{"compound": "amorphous InGaZnO4 (cooled at 3 K/ps)", "system": "O atom (bonded to 1 Ga and 3 Zn; 3.16 Å from the defect) at interstitial H (charge -1; as a hydroxyl; nearest metals Zn at 2.5 Å, Ga at 2.7 Å, Ga at 2.8 Å, Zn at 2.8 Å and In at 2.9 Å)", "method": "DFT-r2SCAN", "remark": "not checked against measurements; a learned potential made the glass; metals trap two of the electrons, and in HSE06 such forms are almost never as stable as charge +1; without the cell's charged background, about 0.2 eV higher per unit of positive charge; with the core hole its sign may differ", "O 1s binding energy shift without final-state effects, relative to the O average in the defect-free film [eV]": -0.12, "O 1s binding energy shift in the initial-state approximation, relative to the same atom without the defect [eV]": -0.14}